DFT results

LiGaSi2O6 clinopyroxene [C2/c, no. 15], (001) surface, 7.4 Å thick layer / r²SCAN / surface energy 1.6 J/m2
LaIn3Bi2 [C2/c, no. 15], (001) surface, 13.8 Å thick layer / r2SCAN+SOC (remark: doubtful: it includes the strain energy of another functional's geometry) / surface energy 0.3 J/m2
Sc3AsTe2 [C2/c], (010) surface, 18.0 Å film / PET-OMAD-S (machine-learned potential) / surface energy 1.2 J/m2
BaCoF6 [R-3m, no. 166], (11-20) surface, 7.3 Å thick layer / r²SCAN / surface energy 0.2 J/m2
FeTi2Si2 [C2/m, no. 12], (010) surface, 5.6 Å thick layer / PET-OMat-S (machine-learned potential) / surface energy 2.3 J/m2
V3Si2 [P4/mbm, no. 127], (100) surface, 12.6 Å thick layer / PET-MAD-S 1.6 (machine-learned potential) / surface energy 2.9 J/m2
TiAl6 [C2/m], (100) surface, 9.5 Å film / WC (remark: doubtful: it includes the strain energy of another functional's geometry) / surface energy 1.1 J/m2
Mg6Pt5Ag [P2/m], (001) surface, 13.7 Å film / r2SCAN+D3(BJ) / surface energy 1.7 J/m2
LaCo2Ga5 [Immm, no. 71], (100) surface, 7.9 Å thick layer / BEEF-vdW (remark: doubtful: it includes the strain energy of another functional's geometry) / surface energy 1.2 J/m2
Au3Al2 [R-3m], (10-11) surface, 10.5 Å film / LDA (remark: doubtful: it includes the strain energy of another functional's geometry) / surface energy 1.5 J/m2
Ta3In2Se6 [R32, no. 155], (10-11) surface, 15.1 Å thick layer / GGA-PBEsol / surface energy 1.0 J/m2
Ta2CN [P-6m2, no. 187], (11-20) surface, 8.9 Å thick layer / r²SCAN / surface energy 2.9 J/m2
Y3Cu2In3 [P-62m, no. 189], (10-10) surface, 19.4 Å thick layer / HSE06 (remark: doubtful: it includes the strain energy of another functional's geometry) / surface energy 1.4 J/m2
Y2ZrAs3 [I4/mmm, no. 139], (001) surface, 16.8 Å thick layer / GGA-PBEsol / surface energy 0.8 J/m2
Sc3Zn4Al2 [C2/m], (001) surface, 14.5 Å film / PET-OMAD-S (machine-learned potential) / surface energy 1.3 J/m2
ordered Mg0.5Cd0.25Zn0.25S [Cm, no. 8], (010) surface, 6.0 Å thick layer / LDA (remark: doubtful: it includes the strain energy of another functional's geometry) / surface energy 0.7 J/m2
Fe4Co3 [I4/mmm, no. 139], (100) surface, 7.0 Å thick layer / r²SCAN / surface energy 3.0 J/m2
MgIrP [P2_1/c, no. 14], (010) surface, 7.7 Å thick layer / r2SCAN+SOC (remark: doubtful: it includes the strain energy of another functional's geometry) / surface energy 1.4 J/m2
Ta3Al [Cmcm], (010) surface, 4.7 Å film / r²SCAN / surface energy 2.5 J/m2
Ti2Ni2GeSi [Pmc21], (110) surface, 9.7 Å film / GGA-PBEsol / surface energy 2.9 J/m2
TiTa2NbMo4 [R-3m, no. 166], (11-20) surface, 6.8 Å thick layer / r2SCAN+SOC (remark: doubtful: it includes the strain energy of another functional's geometry) / surface energy 2.8 J/m2
Ca3FeN3 [Cmcm, no. 63], (110) surface, 12.8 Å thick layer / r²SCAN / surface energy 1.5 J/m2
SrGeTeO6 [P312], (11-20) surface, 10.2 Å film / MACE-MPA-0 (machine-learned potential) / surface energy 1.1 J/m2
FeCo8 [I4/mmm, no. 139], (100) surface, 11.1 Å thick layer / HSE06 (remark: doubtful: it includes the strain energy of another functional's geometry) / surface energy 2.5 J/m2